First-principles data

Compound, Case, Functional, Remark, "Ea,rev (from separately adsorbed products) [eV]"
elementary step CCO* → CO* + C* over Mo(321) in the presence of 18.9 preadsorbed O* per nm², lateral cell area: 1.11 nm², RPBE//rev-vdW-DF2, "the surface itself rearranges; the layer rearranges into a higher form than its reference, and a lower one may exist; an adsorbed state may be short-lived; the layer has a lower arrangement that the search missed; counts from the reactant's rearranged layer; may include a further rebuilding of the surface", 5.43
the reaction Al(CH3)3* → Al(CH3)2* + CH3* on Al-terminated Al3Ti(110) precovered with 3.6 CH3CH(CH3)O per nm², 1.4 nm² cell, rev-vdW-DF2, "this method missed its lab check on clean surfaces' barriers; the layer rearranges into a higher form than its reference, and a lower one may exist; an adsorbed state may be short-lived; the saddle has no imaginary mode on a rigid slab", 1.09